First-principles data

The reaction [C6H6N]* + Ru(cymene)(chd) → [C6H6N]Ru(cymene)* + chd (Ru(cymene)(chd) = (1,3-cyclohexadiene)(p-cymene)ruthenium) at a full inhibitor layer of aniline (bound by aniline → C6H6N* + ½ H2; 4.5 per nm²), less one molecule per cell, on clean (100) surface of TiN (1.78 nm² cell) was studied in r2SCAN+rVV10 (remark: not checked against measurements), where its overall reaction energy, separated reactants to separated products equals 1.94 eV. Within rev-vdW-DF2//r2SCAN+rVV10, the reaction N-H* + MoO2Cl2 → N-MoO2Cl* + HCl on Si(100)-(2×1) surface with one NH2 and one H per dimer and all NH2 groups aligned on one side of the row (1.18 nm² cell) (remark: not checked against measurements; the adsorbed by-product has given its proton to another atom) is found to have a ΔE_r for forming the adsorbed products from the non-interacting reactants of -0.86 eV and a by-product desorption energy of 0.85 eV. Within rev-vdW-DF2//r2SCAN+rVV10, the reaction O-H* + Y(MeCp)3 → O-Y(MeCp)2* + MeCpH (Y(MeCp)3 = tris(methylcyclopentadienyl)yttrium) on amorphous HfO2 with 6.7 OH/nm² (1.19 nm² cell) (remark: not checked against measurements; one patch of a glass that a learned potential made; the gaseous product is hardly bound there) is found to have a ΔE_r for forming the adsorbed products from the non-interacting reactants of -1.16 eV. Within optB88-vdW//r2SCAN+rVV10, the reaction MoO2Cl2 → MoO2Cl* + Cl* at a full inhibitor layer of (dimethylamino)trimethylsilane (bound by SiMe3(NMe2) → SiC5H14N* + ½ H2; 1.9 per nm²), less one molecule per cell, on clean Cu(110) surface (1.08 nm² cell) (remark: not checked against measurements) is found to have a ΔE_r for forming the adsorbed products from the non-interacting reactants of -2.36 eV. Within ωB97M-V//r2SCAN+rVV10, the reaction Mo(PhEt)(PhEt·H)* + H2 → MoH(PhEt)(PhEt·H)* + H* (with that H on an atom that held the fragment) on methylated amorphous SiO2 (a model of SiOCH), with 2.8 Si-CH3 and 1.4 OH per nm², carrying the product of O-H* + Mo(PhEt)2 → O-Mo(PhEt)(PhEt·H)* (1.45 nm² cell) (remark: not checked against measurements; a product has no bond to the surface, and might desorb; one patch of a glass that a learned potential made; other bonds change too; the precursor's own reaction is doubtful; the slab may have a lower form) is found to have a ΔE_r for forming the adsorbed products from the non-interacting reactants of -0.22 eV. The reaction HfI4 → HfI3* + I* at a full inhibitor layer of butanethiol (bound by BuSH → C4H9S* + ½ H2; 6.1 per nm²), less one molecule per cell, on bare W(110) (1.48 nm² cell) was studied in optB88-vdW//r2SCAN+rVV10 (remark: not checked against measurements; the inhibitors move aside, over an unknown barrier; the reference layer relaxed to a lower form), where its ΔE_r for forming the adsorbed products from the non-interacting reactants equals 0.65 eV. The reaction RuO4 → RuO3* + O* on clean Ru(10-10) surface (0.92 nm² cell) was studied in optB88-vdW//r2SCAN+rVV10 (remark: not checked against measurements; its electronic state is in doubt; other bonds change too; r2SCAN+rVV10's magnetism here may be an artefact), where its ΔE_r for forming the adsorbed products from the non-interacting reactants equals -6.85 eV.